{"formula": "Ca2Ni7", "sg": "R-3m, no. 166", "xc": "r2SCAN", "G [GPa]": 59, "modulus of elasticity [GPa]": 152}